Computed values

Task: estimate the DFT-PBEsol result for MnPtCo2 [Pmmm] (remark: not the ground state).
Answer: density 13.23 g/cm³, mean distance to the nearest neighbour 2.443 Å, lattice constant a 2.592 Å, lattice constant b 3.414 Å, lattice constant c 5.218 Å and mean distance from the Mn site to its 12 nearest neighbours 2.501 Å

Q: What does EAM (force field) give for Al3Cu4 [C2/m]?
A: The shear modulus (Hill average) is 54.41 GPa, the Young's modulus (Hill average) is 145.4 GPa, the Poisson's ratio (Hill average) is 0.336, the longitudinal speed of sound in a polycrystal is 5.959 km/s, the transverse speed of sound in a polycrystal is 2.962 km/s and the elastic Debye temperature is 422.8 K.

Q: What does HSE06+D3(BJ) give for C6H8N3O5Re [P-1] (pressure: 2 GPa)?
A: The theoretical band gap is 4.30 eV.

Task: estimate the mBEEF result for Al4GaN2P3 [R3m] (remark: doubtful: it includes the strain energy of another functional's geometry).
Answer: formation energy -0.65 eV/atom

Task: estimate the DFT-PBEsol result for MnSe [P63/mmc] (↑↑↓↓ spin order).
Answer: density of states within about 0.4 eV of the Fermi level 0.722 states/eV per atom, largest spin moment on one atom 3.624 μB and energy relative to the parallel start -38.86 meV per Mn atom

Q: What does DFT-PBEsol give for Cu2Co5 [C2/m]?
A: The volume is 10.6 Å³/atom.

Task: estimate the hybrid DFT (HSE06) result for Pb2TiSrO6 [F-43m].
Answer: electron effective mass 0.36 m_e

Q: What does DFT (r2SCAN) give for B20 AlPt (uniaxial [001] strain of -2.4%)?
A: The density of states within about 0.2 eV of the Fermi level is 0.183 states/eV per atom, the energy relative to the unstrained cell is 6.509 meV/atom and the uniaxial stress, positive in tension is -6.018 GPa.

Task: estimate the DFT-PBEsol result for SnCoIrMn [F-43m].
Answer: elastic Debye temperature 322.7 K

Q: What does rVV10 give for thiourea phase V (CH4N2S)?
A: The electron effective mass is 1.52 m_e.

Task: estimate the TASK result for Li2MoSe4 [Fd-3m].
Answer: theoretical smallest direct gap 0.806 eV

Task: estimate the N12 result for In5Au3Ag3Co [P3m1].
Answer: volume 21.3 Å³/atom

Q: What does r2SCAN+D3(BJ) give for C4H11NO2S [Pmn21]?
A: The hole mass (harmonic mean over directions) is 1.477 m_e.

Q: What does r2SCAN+rVV10+SOC give for C6F4I2 [P21/c] (+2% biaxial strain in the (001) plane)?
A: The hole mass (harmonic mean over directions) is 1.842 m_e.

Q: What does DFT-PBEsol give for SnIn2PtO6 [R3]?
A: The formation energy is -1.17 eV/atom.

Task: estimate the DFT (r2SCAN) result for cubic perovskite MnKCl3 (pressure: 2 GPa) (remark: doubtful).
Answer: electron effective mass 2.76 m_e

Q: What does hybrid DFT (HSE06) give for NaHSe [P21/m]?
A: The bulk modulus is 18 GPa.

Q: What does DFT (r2SCAN) give for Hf2Sr3Se7 [I4/mmm]?
A: The formation energy is -1.81 eV/atom.

Task: estimate the DFT-PBEsol result for Ni5Si [C2/m] (with the lattice vectors of Cu5Si).
Answer: theoretical band gap 0.00 eV

Task: estimate the hybrid DFT (HSE06) result for MoC [F-43m].
Answer: formation energy 0.53 eV/atom
Measurements on MoC (phase not stated) find a formation enthalpy of -2 kcal/mol (298 K).

Q: What does DFT (LDA) give for NbGe2 [Pnma]?
A: The density of states within about 0.4 eV of the Fermi level is 0.569 states/eV per atom.

Q: What does MACE-MPA-0 (machine-learned potential) give for Al5GaAs4Sb2 [P3m1] (under +1.8% shear between [0001] and [1-100])?
A: The energy relative to the unstrained cell is 0.651 meV/atom and the shear stress is 0.455 GPa.

Q: What does DFT-PBEsol give for Ag6AsPS6 [R3]?
A: The formation energy is -0.10 eV/atom.

Task: estimate the MACE-MPA-0+D3(BJ) (machine-learned potential) result for Y2S2Se [C2].
Answer: volume 26.3 Å³/atom